First-principles data

r2SCAN+U predicts that orthorhombic CuMnPO4 in No. 63 has a modulus of elasticity in shear of 48 GPa and a Young's modulus of 129 GPa. r2SCAN predicts that orthorhombic Zr8Si8Sb3AsTe4 in No. 35 has a modulus of elasticity in shear of 66 GPa and a Young's modulus of 162 GPa. PET-MAD corrected by r2SCAN+U, by classical dynamics gives anatase titanium dioxide (element: O, temperature: 1200, vacancies: 2) a log10 of the O tracer diffusion coefficient (or its upper bound) at 1200 K with 2% O vacancies, from MD with a DFT-corrected potential of -6.36 cm²/s and a log₁₀ of the 1200 K O ionic conductivity σ (O vacancy fraction 2%, may be an upper limit) of -0.11 log₁₀ of S/cm. HSEsol gives tetragonal CdAl2P4H4 in No. 82 a net spin moment of 0.0 μB/atom. r2SCAN gives a (010)-oriented orthorhombic BeGeAs2 surface in No. 29 a surface energy σ of 0.8 J/m^2. r2SCAN+rVV10 gives In8As7NS32 in P-4 a net spin moment of 0.0 μB/atom. r2SCAN+rVV10 predicts that monoclinic Cs2Be17NiHf18Te18 in No. 5 has an average volume per atom of 25 Å^3/atom. r2SCAN gives Na2TaNbO6 in R3 a modulus of elasticity in shear of 44 GPa and a Young's modulus of 114 GPa.